DFT results

formula, space group, case, functional, remark, result, lab value
Co1 Ni2 Si4 Ti2, P3m1, -, PBEsol, -, average DOS within approximately ±0.4 eV of the Fermi level 0.354 states/eV per atom, -
Hf1 Ir1 Sn1, -, "thin (110)-oriented layer, thickness of about 9 Å, with substitution of the outermost Ir by Co", r2SCAN, -, WF 3.84 eV, -
In3 N5 Sc2, R3m, "(11-20) face, film thickness 7.0 Å", HISS, -, electron affinity χ 3.03 eV, -
L21 HfNi2Sn, -, "(110) face, film thickness 4.4 Å", r²SCAN+rVV10, -, WF 4.32 eV, -
Sc1 Zr8, I4/mmm, "(001) face, film thickness 8.8 Å", MACE-MPA-0 (machine-learned potential), -, surface energy per unit area 1.32 J/m^2, -
Cd1 Ni6 O14 Zn1, R3, -, GAM, -, conduction-band effective mass 2.44 m₀, -
K1 La1 Se4 Si1, P21, -, HSE06, -, a 6.886 Å; cell length b 7.047 Å; c-axis lattice parameter 9.139 Å, -
Co4 Ni3 Pd1, C2/m, -, PET-OMat-S (machine-learned potential), -, ΔEf 0.03 eV/atom, -
Ga1 Ni8 Pt2, C2/m, "(110) face, film thickness 6.9 Å", HSE06, doubtful: it includes the strain energy of another functional's geometry, surface energy per unit area 1.70 J/m^2, -
TiVInC, P63mc, "neutral Ti interstitial, 32-atom cell", r2SCAN, -, largest displacement magnitude among host-lattice atoms 0.645 Å, -
YSc2N3, P-3m1, "neutral N vacancy (next to 6 Sc), 24-atom cell, from the pure elements", PET-MAD-S 1.6 (machine-learned potential), -, defect formation energy 4.35 eV, -
reidite (ZrSiO4), -, "Cu-on-Si substitution (Cu_Si), 1 out of 4", OFR2, -, total spin moment per cell 1 μB; maximum spin magnetic moment on a single atom 0.334 μB, -
MgY2, Cmcm, "(001) surface, 13.5 Å film", HSE06, doubtful: it includes the strain energy of another functional's geometry, surface energy per unit area 1.00 J/m^2, -
Cs2 Fe1 H4, I4/mmm, -, PBEsol+SOC, -, net magnetic moment μ 0.29 μB per atom, -
Al1 In7 P8, Fmm2, -, DSH, -, theoretical widest band gap in the vicinity of the Fermi level 1.786 eV; theoretical energy separation between the highest filled and lowest empty states 1.786 eV, -
BiRhBr6, C2, "sheet, 2 layers", rVV10, -, cleavage energy 0.26 J/m^2, -
rock-salt ScP, Fm-3m, -, BEEF-vdW, -, average DOS within approximately ±0.4 eV of the Fermi level 0.125 states/eV per atom, -
K2NaLiAg4I8, P222, -, PBEsol, -, cell volume per atom 35.3 Å³/atom, -
P4 Ru6 Sc1, P-6m2, "neutral P-site vacancy (V_P) (9-fold site), 33 atoms per supercell", rMS-RPBEl, -, average DOS within approximately ±0.4 eV of the Fermi level 0.622 states/eV per atom, -
Al1 In1 Se2, P-1, "(100) face, film thickness 9.9 Å", r2SCAN, -, IP 5.03 eV, -
La3 Ru2 Sn7, P2/m, "Sb-on-Sn substitution (Sb_Sn) (site 3 of 4), 1 out of 14", PBEsol, -, average DOS within approximately ±0.4 eV of the Fermi level 0.609 states/eV per atom, -
Ru1 S1, P4/nmm, "2D slab, 4-layer", rVV10, -, WF 4.85 eV, -
S3 Se1 Sn2, C2/m, "2D slab, layer number N = 1", TASK, -, electron affinity χ 4.85 eV, -
Al2 Hf1 Ir1, Cmcm, -, MS1, -, average DOS within approximately ±0.4 eV of the Fermi level 0.464 states/eV per atom, -
Ir1 La1 Mg1 Si2, I-4m2, "(100) face, film thickness 6.2 Å", r2SCAN, -, surface energy per unit area 1.52 J/m^2, -
Pd3 Se4 Tl2, Fmmm, -, r2SCAN, -, cell volume per atom 24.7 Å³/atom, -
Al1 Mg2 Pt4 Si3, P-4m2, "neutral Al-site vacancy (V_Al), 40 atoms per supercell", SCAN+rVV10, -, average DOS within approximately ±0.4 eV of the Fermi level 0.377 states/eV per atom, -
γ-Si3N4, Fd-3m, -, SOGGA, -, theoretical widest band gap in the vicinity of the Fermi level 3.225 eV; theoretical energy separation between the highest filled and lowest empty states 3.225 eV, band gap = 4.8 eV (c (cubic))
NpS, Fm-3m, "(001) surface, 13.5 Å film", r2SCAN, -, average DOS within approximately ±0.2 eV of the Fermi level 0.830 states/eV per atom; spin polarisation of the electronic states near the Fermi level 41.85 %; maximum spin magnetic moment on a single atom 4.019 μB, -
H2 S2 Se1 Th2, -, 2D slab, r2SCAN, -, IP 7.49 eV, -
C5 Nb3 V1 W1, R3m, "neutral C-site vacancy (v_C) (site 5 of 5), 40 atoms per supercell", r²SCAN+SOC, -, average DOS within approximately ±0.4 eV of the Fermi level 0.430 states/eV per atom, -
Ag1 W5, Cmmm, "(100) face, film thickness 9.1 Å", r2SCAN, -, WF 4.93 eV, -